Crystal	Space group	Theory	Remark	ΔE relative to P21/c [meV atom⁻¹]
monoclinic FeTaO4 (iron(III) tantalate)	C2/m	LAK	doubtful: it includes the strain energy of another functional's geometry	-28.97